CsCrF3 (Cc) by r²SCAN+rVV10 => density 4.70 g/cm³, energy above competing phases 79 meV/atom, cohesive energy 4.33 eV/atom